## K2Li4LaAcAs4 [C2/m]
HSE06 results
mean bond length at the Ac site for 12-fold coordination: 3.303 Å
mean bond length at the La site for 12-fold coordination: 3.274 Å